Simulation summary

- Ta2AlC (tantalum aluminum carbide) (#194), interstitial Mo diffusion: r2SCAN local magnetic moment on Mo in the transition state 0 Bohr magnetons, saddle-point relaxation volume 17.0 Å³, d_min(Mo-Al) at the TS 2.44 Å, d_min(Mo-Ta) at the TS 2.62 Å